Calculated properties

[TASK on r2SCAN geometries] InAs (space group F-43m) doped with 5.6×10²⁰ cm⁻³ Zr occupying 3.12% of the In sublattice, periodic array of neutral dopants, at the undoped r2SCAN+rVV10 lattice, site symmetry 222, no spin-orbit coupling (remark: not checked against measurements; another form is close in energy, and other methods may prefer it; dopant states pin the Fermi level, so the carrier count is an estimate): lowest maj.-spin Zr d-level centroid in the CB, E − E_VBM = 1.21 eV, lower edge of the lowest majority-spin Zr d band in the conduction band relative to the VBM = 1.18 eV, top of the lowest Zr d level for majority spin inside the conduction band, VBM-referenced = 1.27 eV, occupancy of the lowest majority-spin Zr d level in the conduction band = 92 %, Zr character of the lowest majority spin Zr d-derived conduction-band level = 69 %